When Ge2HfCl7F in Cm is calculated with rev-vdW-DF2 (remark: doubtful), the mh* (harmonic average over directions) is 1.370 m0.

We ran HLE16 on NiTiGe half-Heusler ([111] axis strained uniaxially by +0.8%) and found that its mh* (harmonic average over directions) is 1.089 m0.

We ran DFT (LDA) on CdZnS2 in P3m1 (+1% biaxial strain in the (0001) plane) and found that its mh* (harmonic average over directions) is 0.427 m0, its strain energy is 1.510 meV/atom and its mean in-plane stress σ∥ (positive = tensile) is 1.122 GPa.

When C8H6S2 in P21/c ([001] axis strained uniaxially by +1.5%) is calculated with HLE17, the mh* (harmonic average over directions) is 6.933 m0.

We ran SCAN+rVV10 on C8H9NOS in P-1 (remark: doubtful) and found that its mh* (harmonic average over directions) is 3.180 m0.

When ReNa3O4 in Imm2 is calculated with DFT-PBEsol (remark: doubtful), the mh* (harmonic average over directions) is 1.697 m0.

When AgCsSe in Cmcm is calculated with DFT-PBEsol (remark: doubtful), the mh* (harmonic average over directions) is 0.469 m0.

We ran DFT-PBEsol on RaAgSF in P4/nmm and found that its mh* (harmonic average over directions) is 0.657 m0, its Voigt–Reuss–Hill shear modulus is 25.93 GPa, its Young's modulus (Voigt–Reuss–Hill average) is 67.85 GPa, its elastic stiffness coefficient c11 is 101.8 GPa and its elastic stiffness coefficient c12 is 32.99 GPa.

We ran revTPSS on Mg2C3 in Pnnm (remark: doubtful) and found that its mh* (harmonic average over directions) is 1.229 m0.

When Cs3AsS4 (cesium tetrathioarsenate) in I-43m is calculated with DFT-PBEsol, the mh* (harmonic average over directions) is 2.557 m0.

We ran rev-vdW-DF2 on LiAsO2 (lithium metaarsenite) in P21/m (remark: doubtful) and found that its mh* (harmonic average over directions) is 1.630 m0.

When W3MoS7Te in P3m1 is calculated with TM, the mh* (harmonic average over directions) is 1.180 m0.

When α-niobium(IV) oxide is calculated with DFT-PBEsol, the mh* (harmonic average over directions) is 2.048 m0.

We ran DFT (LDA) on Te2O2SeS in Pm (+2% biaxial strain in the (001) plane) and found that its mh* (harmonic average over directions) is 0.774 m0.

When B6NAs5 in Pmm2 is calculated with DFT-PBEsol (remark: doubtful: the gap is so narrow that the bands may be inverted), the mh* (harmonic average over directions) is 0.239 m0.

When PbCaCs2Br6 in Fm-3m is calculated with vdW-DF-cx, the mh* (harmonic average over directions) is 1.198 m0.